2H-NbSe2, +4.5% shear strain between [1-100] and [0001] by LDA -> theoretical energy band gap 0.0 eV [experimental value: unstrained NbSe2 (P63/mmc): band gap 0 eV (a metal, no gap)]
YSc2InN4 [Pmmm] by PET-OMat-S (machine-learned potential) -> Voigt–Reuss–Hill shear modulus 107.2 GPa, polycrystalline Young's modulus (Hill) 265.9 GPa, polycrystalline Poisson's ratio ν (Hill average) 0.240, longitudinal wave speed c_L in a polycrystal 7.419 km/s, polycrystalline shear wave velocity 4.341 km/s, Debye temperature from elastic constants 613.4 K